Within LDA, SnTiMg₂ (P4/mmm) is found to have an electronic DOS in a window of about ±0.2 eV centered on the Fermi energy of 0.537 states/eV per atom and a Fermi velocity averaged over the Fermi surface of 4.172 10⁵ m/s.